DFT results

Q: What does r²SCAN give for Ti5In2Si2 [Cmce, orthorhombic]?
A: The ρλ product along the least favorable axis is 41.9 ×10⁻¹⁶ Ω m².

Q: What does r2SCAN+rVV10 shifted to the HSE06 gap give for C12H12N4O4Zn [P-1]?
A: The refractive index in the long-wavelength limit is 1.71, the ion-clamped dielectric constant is 2.92, the index of refraction n for 589 nm light is 1.74, the static electronic birefringence is 0.159, the optical birefringence at 589 nm is 0.172 and the Abbe's number is 31.

Q: What does r2SCAN+rVV10 give for zirconium diselenide (ZrSe2) [I4/m, tetragonal]?
A: The mean atomic volume is 30 Å3/atom.

Task: estimate the r2SCAN+rVV10 result for the 119Sn Mössbauer spectrum of Ag2HgSnTe2S2 [Fmm2].
Answer: chemical isomer shift of tin relative to SnO2 or CaSnO3 1.72 mm/s, nuclear quadrupole splitting of Sn 0.07 mm/s, electric field gradient Vzz at Sn -0.79 ×10²¹ V/m² and electric field gradient asymmetry η at the tin nucleus 0.32